(0 1 0) Mg3S2O12Se surface [No. 63]
functional: r2SCAN meta-GGA
surface energy σ: 0.70 J/m²

Lu2S3 [Pnma]
functional: r²SCAN+rVV10
ρ_calc: 7.39 g/cm^3
energy relative to the most stable decomposition products: 27 meV/atom
cohesive energy: 5.99 eV per atom
measured: Lu2S3 (rhombohedral, R-3c): density = 6.26 g/cm³ (298 K)